{"compound": "dissociative ionization of gaseous WO2F2 into WOF2 + O⁺ + 2 e⁻ by electron impact", "method": "r²SCAN-D4//ωB97X-D3(BJ)", "remark": "not checked against measurements", "thermochemical threshold at 0 K [eV]": 21.13}
{"compound": "the gas-phase dissociative ionization e⁻ + NbO(OH)3 → Nb(OH)3⁺ + O + 2 e⁻", "method": "r²SCAN-D4//ωB97X-D3(BJ)", "remark": "not checked against measurements", "thermochemical threshold at 0 K [eV]": 14.26}
{"compound": "the gas-phase dissociative electron attachment e⁻ + C2F5CN → C2F5 + CN⁻", "system": "parent molecule: pentafluoropropionitrile", "method": "PBE0-D3(BJ)//ωB97X-D3(BJ)", "remark": "not checked against measurements", "thermochemical threshold at 0 K [eV]": 0.85}
{"compound": "Br⁻ + CHCl⁺ ion-pair channel of gas-phase CHClBr under electron impact", "method": "ωB97M-V//ωB97X-D3(BJ)", "remark": "not checked against measurements", "thermochemical threshold at 0 K [eV]": 8.77}
{"compound": "gas-phase dissociative ionization e⁻ + AlMe(OH2) → Al(OH2) + CH3⁺ + 2 e⁻", "method": "B2GP-PLYP-D3(BJ)//ωB97X-D3(BJ)", "remark": "not checked against measurements; a structure keeps a stray imaginary mode", "thermochemical threshold at 0 K [eV]": 12.70}
{"compound": "gas-phase dissociative electron attachment e⁻ + GeF4(OMe2) → GeF3(OMe2)⁻ (as loosely held pieces) + F", "method": "r²SCAN-D4//ωB97X-D3(BJ)", "remark": "not checked against measurements", "thermochemical threshold at 0 K [eV]": 1.73}
{"compound": "the gas-phase dissociative ionization e⁻ + AcOtBu → CH3C(O)OC(CH3)2⁺ + CH3 + 2 e⁻", "system": "parent molecule: tert-butyl acetate", "method": "PBE0-D3(BJ)//ωB97X-D3(BJ)", "thermochemical threshold at 0 K [eV]": 9.90}
{"compound": "PF3⁻ formation via Au atom loss upon electron attachment to gas-phase Au(PF3)", "method": "CCSD(T)//ωB97X-D3(BJ)", "remark": "not checked against measurements", "thermochemical threshold at 0 K [eV]": 1.20}
{"compound": "dissociative electron ionisation of an isolated NiOBr molecule into NiO⁺, atomic bromine and 2 outgoing electrons", "method": "CCSD(T)//ωB97X-D3(BJ)", "remark": "not checked against measurements", "thermochemical threshold at 0 K [eV]": 11.95}
{"compound": "gas-phase ion-pair formation e⁻ + Ta(CH2Ph)Cl4 → TaCl4⁻ + CH2Ph⁺ + e⁻", "method": "r²SCAN-D4//ωB97X-D3(BJ)", "remark": "not checked against measurements; a ground state's spin is unsure", "thermochemical threshold at 0 K [eV]": 7.54}
{"compound": "TiCl3⁻ + OAc channel of dissociative attachment to TiCl3(OAc) in the gas phase", "method": "PBE0-D3(BJ)//ωB97X-D3(BJ)", "remark": "not checked against measurements", "thermochemical threshold at 0 K [eV]": 1.81}
{"compound": "gas-phase dissociative ionization e⁻ + SiMe3(nPr) → SiMe2(nPr) + CH3⁺ + 2 e⁻", "method": "r²SCAN-D4//ωB97X-D3(BJ)", "remark": "not checked against measurements", "thermochemical threshold at 0 K [eV]": 13.78}
{"compound": "reaction Y(SiH3)Cl2(g) + e⁻ → Y(SiH3)Cl⁻(g) + Cl(g)", "method": "CCSD(T)//ωB97X-D3(BJ)", "remark": "not checked against measurements", "thermochemical threshold at 0 K [eV]": 3.73}
{"compound": "gas-phase dissociative electron attachment e⁻ + Nb(NMe2)4 → Nb(NMe2)3 + NMe2⁻", "method": "PBE0-D3(BJ)//ωB97X-D3(BJ)", "remark": "not checked against measurements", "thermochemical threshold at 0 K [eV]": 3.05}
{"compound": "H⁻ + IrHF2⁺ ion-pair channel of gas-phase IrH2F2 under electron impact", "method": "r²SCAN-D4//ωB97X-D3(BJ)", "remark": "not checked against measurements", "thermochemical threshold at 0 K [eV]": 12.07}
{"compound": "dissociative electron ionisation of an isolated SiClI2 molecule into SiClI⁺, atomic iodine and 2 outgoing electrons", "method": "CCSD(T)//ωB97X-D3(BJ)", "remark": "not checked against measurements", "thermochemical threshold at 0 K [eV]": 10.48}